formula; space group; case; method; remark; ΔHf [eV atom⁻¹]
orthorhombic MnPd11; Immm, No. 71; FM state; LDA; doubtful: it includes the strain energy of another functional's geometry; -0.02